First-principles data

wurtzite Ga0.75Sc0.25N doped with 4.17% Gd on the cation sites, fully relaxed, single Ga34Sc12Gd2N48 SQS
functional: r2SCAN meta-GGA
remark: the same calculation in r2SCAN+rVV10 missed its lab check
high-frequency dielectric constant perpendicular to the c axis: 5.78
ion-clamped dielectric constant parallel to c: 5.89

wurtzite AlN with Zn on 12.5% of the cation sites and Sn on 12.5% of the cation sites, stress-free, one quasi-random Al36Zn6Sn6N48 cell
functional: r2SCAN meta-GGA
remark: the same calculation in r2SCAN+rVV10 missed its lab check
high-frequency dielectric constant perpendicular to the c axis: 4.76
ion-clamped dielectric constant parallel to c: 5.02

wurtzite AlN with Mg on 25% of the cation sites and Ta on 12.5% of the cation sites, (0001) film at +1% biaxial strain, one quasi-random Al30Mg12Ta6N48 cell
functional: r²SCAN+rVV10
remark: this method missed its lab check
high-frequency dielectric constant perpendicular to the c axis: 4.77
ion-clamped dielectric constant parallel to c: 5.12

wurtzite AlN with 8.33% Zn and 8.33% Hf on the cation sublattice, (0001)-oriented film at 0% biaxial strain, single Al40Zn4Hf4N48 special quasirandom structure
functional: r²SCAN+rVV10
remark: this method missed its lab check
high-frequency dielectric constant perpendicular to the c axis: 4.61
ion-clamped dielectric constant parallel to c: 4.89

wurtzite GaN with B on 16.7% of the cation sites, (0001) film at +1% biaxial strain, one quasi-random Ga40B8N48 cell
functional: r²SCAN+rVV10
remark: this method missed its lab check
high-frequency dielectric constant perpendicular to the c axis: 5.42
ion-clamped dielectric constant parallel to c: 5.53

wurtzite GaN with Gd on 16.7% of the cation sites, stress-free, one quasi-random Ga40Gd8N48 cell
functional: HSE06 hybrid DFT
remark: the same calculation in r2SCAN+rVV10 missed its lab check
high-frequency dielectric constant perpendicular to the c axis: 5.49
ion-clamped dielectric constant parallel to c: 5.58

wurtzite Al0.75Sc0.25N doped with 25% Ga on the cation sites, fully relaxed, single Al24Sc12Ga12N48 SQS
functional: DFT (PBEsol)
remark: the same calculation in r2SCAN+rVV10 missed its lab check
high-frequency dielectric constant perpendicular to the c axis: 5.50
ion-clamped dielectric constant parallel to c: 5.74

wurtzite AlN with 8.33% Zn and 4.17% V on the cation sublattice, fully relaxed, single Al42Zn4V2N48 SQS
functional: r2SCAN meta-GGA
remark: the same calculation in r2SCAN+rVV10 missed its lab check
high-frequency dielectric constant perpendicular to the c axis: 4.65
ion-clamped dielectric constant parallel to c: 4.86

wurtzite AlN doped with 25% B on the cation sites, fully relaxed, single Al36B12N48 SQS
functional: r2SCAN meta-GGA
remark: the same calculation in r2SCAN+rVV10 missed its lab check
high-frequency dielectric constant perpendicular to the c axis: 4.37
ion-clamped dielectric constant parallel to c: 4.56

wurtzite GaN doped with 25% Sc on the cation sites, (0001)-oriented film at +2% biaxial strain, single Ga36Sc12N48 special quasirandom structure
functional: DFT (PBEsol)
remark: the same calculation in r2SCAN+rVV10 missed its lab check
high-frequency dielectric constant perpendicular to the c axis: 6.28
ion-clamped dielectric constant parallel to c: 6.45

wurtzite AlN with 8.33% Mg and 8.33% Si on the cation sublattice, (0001)-oriented film at -2% biaxial strain, single Al40Mg4Si4N48 special quasirandom structure
functional: DFT-LDA
remark: the same calculation in r2SCAN+rVV10 missed its lab check
high-frequency dielectric constant perpendicular to the c axis: 4.44
ion-clamped dielectric constant parallel to c: 4.72

wurtzite Al0.67Sc0.33N with B on 16.7% of the cation sites, (0001) film at -3% biaxial strain, one quasi-random Al24Sc16B8N48 cell
functional: DFT (PBEsol)
remark: the same calculation in r2SCAN+rVV10 missed its lab check
high-frequency dielectric constant perpendicular to the c axis: 5.83
ion-clamped dielectric constant parallel to c: 5.91

wurtzite Al0.67Sc0.33N doped with 16.7% La on the cation sites, (0001)-oriented film at 0% biaxial strain, single Al24Sc16La8N48 special quasirandom structure
functional: DFT (PBEsol)
remark: the same calculation in r2SCAN+rVV10 missed its lab check
high-frequency dielectric constant perpendicular to the c axis: 6.41
ion-clamped dielectric constant parallel to c: 6.58

wurtzite GaN with 8.33% Sr and 8.33% Ti on the cation sublattice, fully relaxed, single Ga40Sr4Ti4N48 SQS
functional: r2SCAN meta-GGA
remark: the same calculation in r2SCAN+rVV10 missed its lab check
high-frequency dielectric constant perpendicular to the c axis: 5.89
ion-clamped dielectric constant parallel to c: 6.14

wurtzite Al0.75Sc0.25N doped with 2.08% Y on the cation sites, fully relaxed, single Al35Sc12YN48 SQS
functional: r²SCAN+rVV10
remark: this method missed its lab check
high-frequency dielectric constant perpendicular to the c axis: 4.86
ion-clamped dielectric constant parallel to c: 5.06

wurtzite Ga0.75Sc0.25N doped with 12.5% La on the cation sites, fully relaxed, single Ga30Sc12La6N48 SQS
functional: DFT-LDA
remark: the same calculation in r2SCAN+rVV10 missed its lab check
high-frequency dielectric constant perpendicular to the c axis: 6.72
ion-clamped dielectric constant parallel to c: 6.89

wurtzite ZnO doped with 16.7% Mg on the cation sites, (0001)-oriented film at 0% biaxial strain, single Zn40Mg8O48 special quasirandom structure
functional: r²SCAN+rVV10
remark: this method missed its lab check
high-frequency dielectric constant perpendicular to the c axis: 3.97
ion-clamped dielectric constant parallel to c: 4.04

wurtzite AlN with 8.33% B and 8.33% Gd on the cation sublattice, fully relaxed, single Al40B4Gd4N48 SQS
functional: HSE06 hybrid DFT
remark: the same calculation in r2SCAN+rVV10 missed its lab check
high-frequency dielectric constant perpendicular to the c axis: 4.53
ion-clamped dielectric constant parallel to c: 4.61

wurtzite AlN with Be on 16.7% of the cation sites and Hf on 16.7% of the cation sites, stress-free, one quasi-random Al32Be8Hf8N48 cell
functional: HSE06 hybrid DFT
remark: the same calculation in r2SCAN+rVV10 missed its lab check
high-frequency dielectric constant perpendicular to the c axis: 4.72
ion-clamped dielectric constant parallel to c: 4.93

wurtzite Al0.67Sc0.33N with 2.08% Zn and 2.08% Hf on the cation sublattice, fully relaxed, single Al30Sc16HfZnN48 SQS
functional: HSE06 hybrid DFT
remark: the same calculation in r2SCAN+rVV10 missed its lab check
high-frequency dielectric constant perpendicular to the c axis: 4.81
ion-clamped dielectric constant parallel to c: 5.05

wurtzite AlN with B on 25% of the cation sites, with the dopants filling adjacent basal planes in turn, stress-free, Al36B12N48 cell
functional: HSE06 hybrid DFT
remark: the same calculation in r2SCAN+rVV10 missed its lab check
high-frequency dielectric constant perpendicular to the c axis: 4.16
ion-clamped dielectric constant parallel to c: 4.25

wurtzite AlN with Ca on 2.08% of the cation sites and O on 2.08% of the anion sites, stress-free, one quasi-random Al47CaN47O cell
functional: DFT (PBEsol)
remark: the same calculation in r2SCAN+rVV10 missed its lab check
high-frequency dielectric constant perpendicular to the c axis: 4.55
ion-clamped dielectric constant parallel to c: 4.77

wurtzite AlN with 25% Zn and 25% Sn on the cation sublattice, fully relaxed, single Al24Zn12Sn12N48 SQS
functional: DFT (PBEsol)
remark: the same calculation in r2SCAN+rVV10 missed its lab check; the gap is narrow, which makes responses unsure
high-frequency dielectric constant perpendicular to the c axis: 6.32
ion-clamped dielectric constant parallel to c: 6.72

wurtzite AlN with 4.17% Sr and 4.17% Sn on the cation sublattice, fully relaxed, single Al44Sr2Sn2N48 SQS
functional: DFT-LDA
remark: the same calculation in r2SCAN+rVV10 missed its lab check
high-frequency dielectric constant perpendicular to the c axis: 4.72
ion-clamped dielectric constant parallel to c: 4.91